First-principles data

[DFT-r2SCAN] AlAg11Li4 (001) surface (I4/mmm, No. 139): specific surface energy = 0.9 J/m^2
[RPBE] Mo2NiB2 (Immm), (211) surface: RPBE molecular adsorption energy of N2 = -0.46 eV
[r2SCAN+rVV10] Al2GaTe3 (20-1) surface (C2/m, No. 12): specific surface energy = 0.1 J/m^2
[r2SCAN+rVV10] SnHoNaGeTe4 (P2/m, No. 10): mass density = 6.05 g/cm³, ΔE vs. competing phases = 19 meV per atom
[DFT-HSE06] Ru4GeSi3 (R3, No. 146): calculated band-gap energy = 0.7 eV
[DFT-r2SCAN] InGa5O6H6F12 (01-12) surface (P-3, No. 147): IP = 7.9 eV
[DFT-r2SCAN] Sc2Hf2N3 (R-3m): shear modulus G = 142 GPa, Young modulus = 344 GPa
[LAK] Zn35Sr18Si3P34 (P3m1, No. 156): net magnetic moment μ = 0.0 μ_B/atom
[DFT-r2SCAN] Ni7Sc2 (R-3m, No. 166): shear modulus G = 76 GPa, Young modulus = 199 GPa
[DFT-r2SCAN] V3TlO9 (C2/c, No. 15): bulk modulus B = 27 GPa
[RPBE] TiTa6MoP8 (Cmm2), (001) surface: N adsorption energy (RPBE) = -0.71 eV
[DFT-r2SCAN] GeSi7 (I-42m, No. 121): mass density = 2.74 g/cm³, ΔE vs. competing phases = 3 meV per atom, atomization energy per atom = 4.57 eV per atom
[DFT-r2SCAN] Tl6Si2O7 (P-3, No. 147): V/N = 22 A^3/atom
[DFT-r2SCAN] Ta2Ce2C3 (C2/m, No. 12): mass density = 10.77 g/cm³, atomization energy per atom = 7.24 eV per atom, density of states at the Fermi level = 0.691 per eV per atom
[DFT-r2SCAN] Al17Gd12Si3O45N3 (P1, No. 1): Young modulus = 274 GPa
[DFT-r2SCAN] NaInTe (Cmcm): V/N = 32 A^3/atom